Computed values

ScCuGa2 (space group Cmcm); HSE06; density of states within about 0.2 eV of the Fermi level 0.318 states/eV per atom